| Crystal | Symmetry | Theory | Result |
|---|---|---|---|
| In2Ga3AlAs6 | P21 | r2SCAN+rVV10 | theoretical band gap 0.97 eV |
| AlGaNa2Se4 | I-42m, tetragonal | DFT-HSE06 | net magnetic moment 0.00 μB/atom |